Crystal & Symmetry & Theory & Remark & Density of states within about 0.2 eV of the Fermi energy [states/eV per atom] \\
\hline
Ba₃CaN₂O & P4/mmm & r²SCAN & - & 0.629 \\
cesium mercury iodide Cs₂HgI & Cmcm & BEEF-vdW & doubtful & 0.522 \\